Crystal & Space group & Method & Result \\
\hline
Sr$_2$BiSbO$_6$ & No. 14 & r²SCAN, averaged at 300 K & mean hole mass 1.22 mₑ \\
Sr2GaSn & Amm2 & linear response in r²SCAN & electron-phonon coupling λ in r2SCAN 0.21 \\
ScZrPS & No. 123 & anisotropic Eliashberg theory in PBEsol & superconducting temperature by anisotropic Eliashberg theory 4.8 K \\
NiSeI & No. 59 & r²SCAN+rVV10 & volume 25 Å³/atom \\
TaSeF3 & Cmc2_1, orthorhombic & HSE06 & calculated band gap 2.8 eV \\
Rb2Bi2O5 & Pbam & r2SCAN & mean ε2 of the transitions between bands from 800 to 2500 nm 2.7; mean absorption of a small sphere in water from 700 to 1350 nm 20.9 μm² per μm³; mean absorption of a small sphere in water from 400 to 700 nm 15.4 μm² per μm³ \\
trinickel phosphide & No. 82 & r²SCAN, from the Fermi surface & mean plasma frequency 2.67 eV \\
KAlBr4 & Pnna & r2SCAN & net moment 0.0 μB/atom \\